Computed values

We ran r²SCAN on Ca6Ga2O in P21/c and found that its net magnetic moment is 0.22 μB/atom. When Cs3K3CoF8 in C2/m is calculated with r2SCAN+U, the net magnetic moment is 0.20 μB/atom.